Calculations on Pt3PdGeSi3 [Pm] with PET-OMat-S (machine-learned potential) yield a volume of 15.7 Å³ per atom. With PET-OMAD-S (machine-learned potential), we obtain for GaAu2BSi2 [P-6m2, hexagonal] (remark: without LO-TO splitting) a top optical phonon of 494 cm⁻¹. With GGA-PBEsol, we obtain for spinel Rh2MgO4 a mean electron mass of 0.57 electron masses. With GGA-PBEsol, we obtain for Pb2SSe [R-3m] a volume of 27.0 Å³ per atom. With PBE0@PBE, we obtain for HfZrSe4 [Pc] a computed smallest direct gap of 2.260 eV. With GGA-PBEsol, we obtain for AlIn3N4 [Cm, monoclinic] a mean electron mass of 0.07 electron masses. Calculations on Sn4InAgAu2 [P2/m, monoclinic] with rev-vdW-DF2 yield a volume of 25.7 Å³ per atom. Calculations on TiSiN [I4_1md, tetragonal] with MACE-MPA-0 (machine-learned potential) yield a lowest optical phonon at the zone centre (negative if imaginary) of -341.2 cm⁻¹.